At the r2SCAN level, Ba$_4$Ag$_3$Al (Pmm2, #25) shows a reflectance at a wavelength of 450 nm of 38 %, a reflectance at a wavelength of 550 nm of 49 %, a reflectance at a wavelength of 633 nm of 58 % and a reflectance at a wavelength of 650 nm of 60 %.
According to r2SCAN, Mg$_5$Pd$_6$Pt (Immm, #71) has a reflectance at a wavelength of 450 nm of 57 %, a reflectance at a wavelength of 550 nm of 61 %, a reflectance at a wavelength of 633 nm of 64 % and a reflectance at a wavelength of 650 nm of 64 %.
At the r2SCAN level, BaPd$_4$SnP$_2$ (P4/mmm, #123) shows a reflectance at a wavelength of 450 nm of 43 %, a reflectance at a wavelength of 550 nm of 53 %, a reflectance at a wavelength of 633 nm of 54 % and a reflectance at a wavelength of 650 nm of 54 %.
At the r2SCAN level, Sc$_2$TiMnSi$_2$ (P-4m2, #115) shows a reflectance at a wavelength of 450 nm of 46 %, a reflectance at a wavelength of 550 nm of 49 %, a reflectance at a wavelength of 633 nm of 49 % and a reflectance at a wavelength of 650 nm of 49 %.
At the r2SCAN level, Pd$_3$Bi$_2$Sb$_2$ (C2/m, #12) shows a reflectance at a wavelength of 450 nm of 59 %, a reflectance at a wavelength of 550 nm of 65 %, a reflectance at a wavelength of 633 nm of 68 % and a reflectance at a wavelength of 650 nm of 68 %.
According to r2SCAN, YZrAu$_2$ (Amm2, #38) has a reflectance at a wavelength of 450 nm of 44 %, a reflectance at a wavelength of 550 nm of 54 %, a reflectance at a wavelength of 633 nm of 55 % and a reflectance at a wavelength of 650 nm of 55 %.
At the r2SCAN+rVV10 level, TeSeBr (Cmcm, #63) shows a reflectance at a wavelength of 450 nm of 51 %, a reflectance at a wavelength of 550 nm of 53 %, a reflectance at a wavelength of 633 nm of 55 % and a reflectance at a wavelength of 650 nm of 55 %.
According to r2SCAN, La$_2$Pd$_4$CuSb$_3$ (P-4m2, #115) has a reflectance at a wavelength of 450 nm of 40 %, a reflectance at a wavelength of 550 nm of 47 %, a reflectance at a wavelength of 633 nm of 45 % and a reflectance at a wavelength of 650 nm of 45 %.
At the r2SCAN level, TmFe2Si2 (I4/mmm) shows a reflectance at a wavelength of 450 nm of 39 %, a reflectance at a wavelength of 550 nm of 46 %, a reflectance at a wavelength of 633 nm of 48 % and a reflectance at a wavelength of 650 nm of 48 %.
According to r2SCAN, Yb$_4$Ni$_6$Al$_{23}$ (C2/m, #12) has a reflectance at a wavelength of 450 nm of 58 %, a reflectance at a wavelength of 550 nm of 56 %, a reflectance at a wavelength of 633 nm of 58 % and a reflectance at a wavelength of 650 nm of 58 %.
At the r2SCAN level, Th2Co2Au (Cmmm) shows a reflectance at a wavelength of 450 nm of 57 %, a reflectance at a wavelength of 550 nm of 59 %, a reflectance at a wavelength of 633 nm of 61 % and a reflectance at a wavelength of 650 nm of 61 %.
At the r2SCAN level, AgAuSe$_2$ (P2$_1$/c, #14) shows a reflectance at a wavelength of 450 nm of 37 %, a reflectance at a wavelength of 550 nm of 45 %, a reflectance at a wavelength of 633 nm of 48 % and a reflectance at a wavelength of 650 nm of 49 %.
At the r2SCAN level, Sr$_2$Pt$_4$InGa$_3$ (P-4m2, #115) shows a reflectance at a wavelength of 450 nm of 53 %, a reflectance at a wavelength of 550 nm of 62 %, a reflectance at a wavelength of 633 nm of 62 % and a reflectance at a wavelength of 650 nm of 63 %.
At the r2SCAN level, V6Mo5Si (Immm) shows a reflectance at a wavelength of 450 nm of 57 %, a reflectance at a wavelength of 550 nm of 59 %, a reflectance at a wavelength of 633 nm of 62 % and a reflectance at a wavelength of 650 nm of 62 %.
At the r2SCAN level, Ba3Rh3Sn (Cmcm) shows a reflectance at a wavelength of 450 nm of 48 %, a reflectance at a wavelength of 550 nm of 50 %, a reflectance at a wavelength of 633 nm of 49 % and a reflectance at a wavelength of 650 nm of 50 %.
At the r2SCAN level, Pd$_2$PtGa (Fmmm, #69) shows a reflectance at a wavelength of 450 nm of 58 %, a reflectance at a wavelength of 550 nm of 62 %, a reflectance at a wavelength of 633 nm of 60 % and a reflectance at a wavelength of 650 nm of 59 %.
At the r2SCAN level, YPt$_3$Sb (I4mm, #107) shows a reflectance at a wavelength of 450 nm of 52 %, a reflectance at a wavelength of 550 nm of 50 %, a reflectance at a wavelength of 633 nm of 54 % and a reflectance at a wavelength of 650 nm of 55 %.
According to r2SCAN, Li$_2$Ba$_2$Cd (Immm, #71) has a reflectance at a wavelength of 450 nm of 51 %, a reflectance at a wavelength of 550 nm of 57 %, a reflectance at a wavelength of 633 nm of 60 % and a reflectance at a wavelength of 650 nm of 60 %.
At the r2SCAN level, Ir$_2$Zn$_3$Sn$_2$ (P6$_3$/mmc, #194) shows a reflectance at a wavelength of 450 nm of 47 %, a reflectance at a wavelength of 550 nm of 42 %, a reflectance at a wavelength of 633 nm of 42 % and a reflectance at a wavelength of 650 nm of 44 %.
According to r2SCAN, Ca$_8$Mg$_2$Rh (C2/m, #12) has a reflectance at a wavelength of 450 nm of 51 %, a reflectance at a wavelength of 550 nm of 63 %, a reflectance at a wavelength of 633 nm of 66 % and a reflectance at a wavelength of 650 nm of 66 %.
According to r2SCAN, MgPdSn (Pnma, #62) has a reflectance at a wavelength of 450 nm of 47 %, a reflectance at a wavelength of 550 nm of 58 %, a reflectance at a wavelength of 633 nm of 66 % and a reflectance at a wavelength of 650 nm of 67 %.
At the r2SCAN level, YZr$_4$Rh$_5$ (P4/mmm, #123) shows a reflectance at a wavelength of 450 nm of 36 %, a reflectance at a wavelength of 550 nm of 42 %, a reflectance at a wavelength of 633 nm of 49 % and a reflectance at a wavelength of 650 nm of 50 %.
According to r2SCAN, Co$_2$TiGa (Fm-3m, #225) has a reflectance at a wavelength of 450 nm of 53 %, a reflectance at a wavelength of 550 nm of 49 %, a reflectance at a wavelength of 633 nm of 48 % and a reflectance at a wavelength of 650 nm of 48 %.
At the r2SCAN+rVV10 level, La$_5$BiSe$_4$ (Immm, #71) shows a reflectance at a wavelength of 450 nm of 22 %, a reflectance at a wavelength of 550 nm of 24 %, a reflectance at a wavelength of 633 nm of 20 % and a reflectance at a wavelength of 650 nm of 19 %.